{"formula": "IrPtGeSi", "sg": "Pm", "case": "biaxially strained by -1.5% in the ordered crystal's own (001) plane", "xc": "r²SCAN", "density of states N(E) averaged over approximately EF ± 0.4 eV [states/eV per atom]": 0.156}
{"formula": "SrZn2Sb2", "sg": "P-3m1", "case": "selenium on the antimony site (Se(Sb)), substituted fraction x = 1/12", "xc": "PBEsol", "density of states N(E) averaged over approximately EF ± 0.4 eV [states/eV per atom]": 0.130}
{"formula": "PdTaNbS6", "sg": "Cm", "xc": "LDA", "density of states N(E) averaged over approximately EF ± 0.4 eV [states/eV per atom]": 0.173}
{"formula": "GaAlNAs", "sg": "P3m1", "xc": "PBEsol", "density of states N(E) averaged over approximately EF ± 0.4 eV [states/eV per atom]": 0.113}
{"formula": "La2NP", "sg": "R-3m", "case": "carbon on the nitrogen site (C(N)), +1% biaxial strain in the (0001) plane (cubic {111}), 1 in 7 substituted", "xc": "LDA", "remark": "doubtful", "density of states N(E) averaged over approximately EF ± 0.4 eV [states/eV per atom]": 0.272}
{"formula": "LiPd2Tl", "sg": "I4/mmm", "case": "cadmium on the thallium site (Cd(Tl)), substituted fraction x = 1/8", "xc": "LAK", "density of states N(E) averaged over approximately EF ± 0.4 eV [states/eV per atom]": 0.259}
{"formula": "CuZnS2", "sg": "P3m1", "case": "gold on the copper site (Au(Cu)), biaxial ε∥ = +2% on (0001), doping level 1/9", "xc": "PBE", "density of states N(E) averaged over approximately EF ± 0.4 eV [states/eV per atom]": 0.501}
{"formula": "HfTiVN3", "sg": "P3m1", "xc": "PBEsol", "density of states N(E) averaged over approximately EF ± 0.4 eV [states/eV per atom]": 0.503}
{"formula": "D022 VAl3", "xc": "LDA", "density of states N(E) averaged over approximately EF ± 0.4 eV [states/eV per atom]": 0.311}
{"formula": "AgFeO2", "sg": "R-3m", "xc": "RPBE", "density of states N(E) averaged over approximately EF ± 0.4 eV [states/eV per atom]": 0.675, "spin polarization near the Fermi level [%]": -84.07, "maximum local spin moment [Bohr magnetons]": 0.956}
{"formula": "ZrSnTe4", "case": "neutral tellurium vacancy defect (Vac(Te)) (next to 1 Sn and 2 Zr) in a sheet, calculated in a cell of 36 atoms", "xc": "r2SCAN+D3(BJ)", "density of states N(E) averaged over approximately EF ± 0.4 eV [states/eV per atom]": 0.274}
{"formula": "WVS2Se2", "sg": "P3m1", "xc": "r2SCAN+rVV10", "density of states N(E) averaged over approximately EF ± 0.4 eV [states/eV per atom]": 0.171, "spin polarization near the Fermi level [%]": -33.00, "maximum local spin moment [Bohr magnetons]": 0.999}